First-principles data

1. Ga3AlBSb5 (R3m): r²SCAN elastic-constant Debye temperature TD 290.2 K